Within rev-vdW-DF2, the reaction Ru(cymene)(chd)* → Ru(cyclo[C(C(CH3)2)CHCHC(CH3)CHCH])(chd)* + H* on Ru(0001) precovered with 3.8 NH per nm² (1.59 nm² cell, chd: 1,3-cyclohexadiene, cymene: p-cymene) (remark: this method missed its lab check on clean surfaces' barriers; the barrier may be too high, as the path starts above the reactants' lowest state) is found to have a barrier height from the adsorbed reactant to the transition state of 0.55 eV. Al(CH3)Br(ads) → Al(CH3)(ads) + Br(ads) on Al-terminated γ-TiAl(110) was studied in rev-vdW-DF2 (remark: this method missed its lab check), where its barrier height from the adsorbed reactant to the transition state equals 0.08 eV. H loss from SiHOCH(CH2N(CH3)2)(CH3)* to give SiOCH(CH2N(CH3)2)(CH3)* + H* on the Ni(111) facet was studied in rev-vdW-DF2 (remark: this method missed its lab check), where its barrier height from the adsorbed reactant to the transition state equals 0.04 eV. the elementary step SiH3SiH2SiH2* + * → SiH3SiH2* + SiH2* on Si-terminated Mo3Si(110) was studied in optB88-vdW//rev-vdW-DF2 (remark: the same calculation in rev-vdW-DF2 missed its lab check; an adsorbate has partly split; further bonds break past the saddle), where its barrier height from the adsorbed reactant to the transition state equals 0.47 eV. Within rev-vdW-DF2, the decomposition of surface-bound AlHCl to surface-bound AlCl and hydrogen adatom on Rh(111) (remark: this method missed its lab check; a bond is so stretched that an adsorbate may be little more than its pieces) is found to have a barrier height from the adsorbed reactant to the transition state of 0.02 eV. Within r2SCAN+rVV10//rev-vdW-DF2, IrCl(CO)2_ad → Ir(CO)2_ad + Cl_ad on IrSi (011) (Si-terminated, axes b < a < c) (remark: the same calculation in rev-vdW-DF2 missed its lab check) is found to have a barrier height from the adsorbed reactant to the transition state of 0.69 eV. Within optB88-vdW//rev-vdW-DF2, CH2CNC* → CH2C* + CN* on Ir(111) (remark: the same calculation in rev-vdW-DF2 missed its lab check) is found to have a barrier height from the adsorbed reactant to the transition state of 0.63 eV. Within optB88-vdW//rev-vdW-DF2, the reaction Al(dmap)Cl2* → AlCl2* + dmap* on Al/Ni-terminated NiAl(110) (dmap: 1-dimethylamino-2-propoxide) (remark: the same calculation in rev-vdW-DF2 missed its lab check; an adsorbate has partly split; DFT didn't follow the whole path) is found to have a barrier height from the adsorbed reactant to the transition state of 1.26 eV. SiH3N(C(CH3)(NCH(CH3)2))(CH(CH3)2)* → SiH2N(C(CH3)(NCH(CH3)2))(CH(CH3)2)* + H* on the Co/Si-terminated CoSi(100) surface was studied in rev-vdW-DF2 (remark: this method missed its lab check; it probably has a faster way to split), where its barrier height from the adsorbed reactant to the transition state equals 0.53 eV and its E_a,app (from the gas-phase reactant) equals -2.01 eV. Within rev-vdW-DF2, the bond-breaking step that turns adsorbed BBB into adsorbed B2 plus boron adatom on Al/Rh-terminated RhAl(110) (remark: this method missed its lab check; the barrier may be too low, as DFT didn't follow the whole path) is found to have a barrier height from the adsorbed reactant to the transition state of 1.20 eV. Within optB88-vdW//rev-vdW-DF2, the reaction Ti(N(CH3)2)2* → Ti(CH3NCH2)(N(CH3)2)* + H* on Si-terminated TiSi(210) (axes b < c < a) (remark: the same calculation in rev-vdW-DF2 missed its lab check; the barrier may be too low, as DFT didn't follow the whole path) is found to have a barrier height from the adsorbed reactant to the transition state of 0.69 eV. the reaction Ta((CH3)3CN)(N(CH3)2)(NH)* → Ta((CH3)3CN)(HN(CH3)2)N* on N-terminated ε-TaN(10-11) was studied in rev-vdW-DF2 (remark: this method missed its lab check), where its barrier height from the adsorbed reactant to the transition state equals 1.51 eV. Within rev-vdW-DF2, the reaction CNH* → CN* + H* on W(110) (remark: this method missed its lab check) is found to have a barrier height from the adsorbed reactant to the transition state of 0.99 eV. Within optB88-vdW//rev-vdW-DF2, the elementary step CH3CH(CH3)NC(CH2)NCH(CH3)CH3* + * → CH3CH(CH3)NCCH2* + CH3CH(CH3)N* on Si-terminated CoSi2(111) (remark: the same calculation in rev-vdW-DF2 missed its lab check) is found to have a barrier height from the adsorbed reactant to the transition state of 0.95 eV. Within r2SCAN+rVV10//rev-vdW-DF2, the decomposition of surface-bound C2H2 to surface-bound CHC and hydrogen adatom on Pt(111) (remark: the same calculation in rev-vdW-DF2 missed its lab check) is found to have a barrier height from the adsorbed reactant to the transition state of 1.24 eV and an E_a,app (from the gas-phase reactant) of -1.83 eV. the reaction Cu(acac)2* → Cu(acac)* + acac* on Al-terminated θ-CuAl2(001) precovered with 3.8 CH3 per nm² (1.83 nm² cell, acac: acetylacetonate) was studied in rev-vdW-DF2 (remark: this method missed its lab check on clean surfaces' barriers; the surface itself rearranges; it may split as it lands; the barrier may be far too high, as the path may not begin at the reactant's lowest pose; the layer rearranges into a higher form than its reference, and a lower one may exist; the search may have missed a lower arrangement of the layer; an earlier saddle may be higher), where its barrier height from the adsorbed reactant to the transition state equals 0.49 eV. the reaction NbH3(cyclo[CCHCHCHCH])(Cp)* → NbH3(Cp)* + cyclo[CCHCHCHCH]* on Si-terminated NbSi2(10-12) was studied in RPBE//rev-vdW-DF2, where its barrier height from the adsorbed reactant to the transition state equals 0.94 eV. Within r2SCAN+rVV10//rev-vdW-DF2, the reaction SiF2CH3* → SiFCH3* + F* on Si-terminated MnP-type RhSi(011) (axes b < a < c) (remark: the same calculation in rev-vdW-DF2 missed its lab check; the saddle has no imaginary mode on a rigid slab) is found to have a barrier height from the adsorbed reactant to the transition state of 0.04 eV. the decomposition of surface-bound CH2CHCH(CH2)O to surface-bound CH2CH(O)CHCH and hydrogen adatom on Mo(110) was studied in r2SCAN+rVV10//rev-vdW-DF2 (remark: the same calculation in rev-vdW-DF2 missed its lab check), where its barrier height from the adsorbed reactant to the transition state equals 0.43 eV. the surface reaction PtCl2(CO)* → PtCl(CO)* + Cl* on the Si-terminated PtSi(011) surface (axes b < a < c) was studied in optB88-vdW//rev-vdW-DF2 (remark: the same calculation in rev-vdW-DF2 missed its lab check; the saddle is mainly another motion than the bond's breaking; further bonds break past the saddle), where its barrier height from the adsorbed reactant to the transition state equals 0.01 eV. Within optB88-vdW//rev-vdW-DF2, the reaction SiH3SiHSiH3* → SiH3SiH* + SiH3* on Ni/Si-terminated NiSi(111) (remark: the same calculation in rev-vdW-DF2 missed its lab check; an earlier saddle may be higher) is found to have a barrier height from the adsorbed reactant to the transition state of 0.57 eV. scission of surface-bound CCC into surface-bound C2 and a carbon adatom on the Al termination of Al3Ti(110) was studied in r2SCAN+rVV10//rev-vdW-DF2 (remark: the same calculation in rev-vdW-DF2 missed its lab check; the surface itself rearranges; the barrier may be too low, as DFT didn't follow the whole path), where its barrier height from the adsorbed reactant to the transition state equals 2.62 eV. the reaction Si2H6* → SiH3SiH2* + H* on Sc/Si-terminated ScSi(010) (axes c < a < b) was studied in optB88-vdW//rev-vdW-DF2 (remark: the same calculation in rev-vdW-DF2 missed its lab check), where its barrier height from the adsorbed reactant to the transition state equals 0.26 eV and its E_a,app (from the gas-phase reactant) equals -1.62 eV. the reaction Mo(OH)* → Mo* + OH* on Si-terminated hexagonal MoSi2(10-11) was studied in r2SCAN+rVV10//rev-vdW-DF2 (remark: the same calculation in rev-vdW-DF2 missed its lab check; the saddle has no imaginary mode on a rigid slab), where its barrier height from the adsorbed reactant to the transition state equals 0.87 eV. Within r2SCAN+rVV10//rev-vdW-DF2, the reaction Ti(N(CH3)2)* → Ti(CH3NCH2)* + H* on Si/Ti-terminated C54-TiSi2(131) (axes a < b < c) (remark: the same calculation in rev-vdW-DF2 missed its lab check; the barrier may be too low, as DFT didn't follow the whole path) is found to have a barrier height from the adsorbed reactant to the transition state of 0.60 eV. C6* (chain) → CCCCC* + C* on Al-terminated RuAl(100) (chain-C6: a chain of bare carbon atoms) was studied in RPBE//rev-vdW-DF2, where its barrier height from the adsorbed reactant to the transition state equals 2.04 eV. Within optB88-vdW//rev-vdW-DF2, Co(CO)(NO)* → Co(CO)* + NO* on Co(0001) (remark: the same calculation in rev-vdW-DF2 missed its lab check; a ligand is bound by another atom than usual) is found to have a barrier height from the adsorbed reactant to the transition state of 0.40 eV. loss of one H atom from adsorbed CH2CH to the surface, forming C2H2* and H*, on Si-terminated WSi2(112) in the tetragonal phase was studied in optB88-vdW//rev-vdW-DF2 (remark: the same calculation in rev-vdW-DF2 missed its lab check), where its barrier height from the adsorbed reactant to the transition state equals 1.39 eV. the elementary step C5H6* → C5H5* + H* on the Hf/N-terminated (100) surface of HfN was studied in r2SCAN+rVV10//rev-vdW-DF2 (remark: the same calculation in rev-vdW-DF2 missed its lab check; the program warned about an electronic state), where its barrier height from the adsorbed reactant to the transition state equals 0.90 eV and its E_a,app (from the gas-phase reactant) equals -1.36 eV. Within optB88-vdW//rev-vdW-DF2, the reaction Mo(NH2)F* → MoF* + NH2* on Mo/N-terminated β-Mo2N(001) (remark: the same calculation in rev-vdW-DF2 missed its lab check) is found to have a barrier height from the adsorbed reactant to the transition state of 1.06 eV. Within rev-vdW-DF2, scission of chemisorbed HCO into adsorbed CH and adsorbed O on CsCl-type RuSi(110) with Ru/Si termination (remark: this method missed its lab check) is found to have a barrier height from the adsorbed reactant to the transition state of 0.98 eV. the reaction SiOCH(CH2N(CH3)2)(CH3)* → dmap* + Si* on Cu(111) (dmap: 1-dimethylamino-2-propoxide) was studied in rev-vdW-DF2 (remark: this method missed its lab check), where its barrier height from the adsorbed reactant to the transition state equals 1.15 eV.